{"compound": "gaseous Ru(C4H6)(CO)3⁻", "system": "doublet, rearranged, anion of: (butadiene)tricarbonylruthenium", "method": "ωB97X-D3(BJ)", "net atomic charge of ruthenium in the Hirshfeld scheme [e]": 0.20, "Hirshfeld Nα − Nβ for the Ru atom": 0.57}
{"compound": "gaseous Ru(CO)3(NCMe)", "system": "name: (acetonitrile)tricarbonylruthenium", "method": "ωB97X-D3(BJ)", "net atomic charge of ruthenium in the Hirshfeld scheme [e]": 0.13, "minimum Hirshfeld charge on a single CO ligand [e]": -0.12, "maximum Hirshfeld ligand charge q_max(CO) [e]": -0.09, "Hirshfeld charge on the acetonitrile ligand [e]": 0.20}
{"compound": "gaseous RuCpCl(CO)2⁻", "system": "doublet, anion of: dicarbonylchloro(cyclopentadienyl)ruthenium", "method": "ωB97X-D3(BJ)", "net atomic charge of ruthenium in the Hirshfeld scheme [e]": 0.28, "Hirshfeld partial charge on the cyclopentadienyl (Cp) ligand [e]": -0.35, "net atomic charge of chlorine in the Hirshfeld scheme [e]": -0.56, "Hirshfeld charge per carbonyl ligand [e]": -0.19, "Hirshfeld Nα − Nβ for the Ru atom": 0.68, "Hirshfeld spin population of the cyclopentadienyl (Cp) group": 0.14}
{"compound": "gaseous Ru(CO)3(tBu-dad)", "system": "name: tricarbonyl(1,4-di-tert-butyl-1,4-diazabutadiene)ruthenium", "method": "ωB97X-D3(BJ)", "net atomic charge of ruthenium in the Hirshfeld scheme [e]": 0.28, "Hirshfeld charge per carbonyl ligand [e]": -0.08, "Hirshfeld charge on the 1,4-di-tert-butyl-1,4-diazabutadiene ligand [e]": -0.07}